Calculations on ordered Ti$_{0.25}$Zr$_{0.75}$S$_{0.25}$Se$_{1.75}$ (P3m1, no. 156) with HSEsol yield a computed E$_{gap}$ of 0.65 eV.
With MACE-MPA-0 (machine-learned potential), we obtain for V$_6$AlZn (Pm-3, no. 200) (remark: without LO-TO splitting) a highest Γ-point phonon frequency of 278 cm^-1.
With GGA-PBEsol, we obtain for Cs$_2$AgRhH$_6$ (P-3m1, no. 164) (remark: doubtful) an average electron effective mass of 1.16 m₀.
Calculations on InAl$_2$BN$_4$ (P-42m, no. 111) (+3% biaxial strain in the (001) plane) with GGA-PBEsol yield an E$_{strain}$ of 16.88 meV atom⁻¹ and an avg. in-plane stress (+ = tension) of 8.656 GPa.
Calculations on V2CoSi2 (Immm) with HSE06 hybrid DFT yield an average volume per atom of 12.2 Å³ per atom.
With r2SCAN meta-GGA, we obtain for BaGaAs (P3m1) a bulk modulus of 42 GPa.
Calculations on Zn$_2$SnSeS$_3$ (Cm, no. 8) with PBE0 yield a computed minimum direct band gap of 3.293 eV.
With r2SCAN meta-GGA, we obtain for BaLi$_2$SiTe$_3$Se (Cm, no. 8) a hole eff. mass (directional harmonic avg.) of 0.591 m₀, a Voigt–Reuss–Hill shear modulus of 15.17 GPa, a Young's modulus E in the Hill approximation of 38.78 GPa, a Poisson's ratio (Voigt–Reuss–Hill average) of 0.278 and a polycrystalline longitudinal sound velocity of 3.349 km s⁻¹.
Calculations on scandium arsenate (ScAsO$_4$) (P2/c, no. 13) with SevenNet-l3i5+D3(BJ) (machine-learned potential) yield a lowest zone-center optical phonon frequency (negative if imaginary) of 149.4 cm^-1.
Calculations on LuSc$_3$S$_4$F$_4$ (I4mm, no. 107) (+1.5% biaxial strain in the (110) plane) with r2SCAN meta-GGA yield a lowest zone-center optical phonon frequency (negative if imaginary) of 77.29 cm^-1.
With r2SCAN meta-GGA, we obtain for CuAgCdSiTe$_4$ (I-4, no. 82) an average volume per atom of 29.7 Å³ per atom.
Calculations on MgGa$_2$SnN$_4$ (Pmm2, no. 25) with GGA-PBEsol yield an average volume per atom of 12.7 Å³ per atom.
With PET-OMAD-S (machine-learned potential), we obtain for ordered Ga$_{1.5}$Al$_{0.5}$PN (Cmm2, no. 35) an elastic-constant Debye temperature T$_D$ of 496.5 K.
With SOGGA, we obtain for In4N3As (P3m1) (-3.6% uniaxial strain along [0001]) an average volume per atom of 17.7 Å³ per atom.
Calculations on ordered AlAs$_{0.5}$P$_{0.5}$ (P-4m2, no. 115) with HISS yield a computed E$_{gap}$ of 2.20 eV.
With GGA-PBEsol, we obtain for Sc$_3$Al$_2$GaN$_6$ (P3m1, no. 156) a hole eff. mass (directional harmonic avg.) of 4.184 m₀, a Voigt–Reuss–Hill shear modulus of 60.68 GPa, a Young's modulus E in the Hill approximation of 161.7 GPa, an elastic modulus C$_{11}$ of 266.7 GPa and an elastic modulus C$_{12}$ of 124.9 GPa.